{"formula": "zirconium monophosphide (ZrP)", "sg": "R3m", "xc": "DFT (r2SCAN)", "net magnetic moment [μB per atom]": 0.00}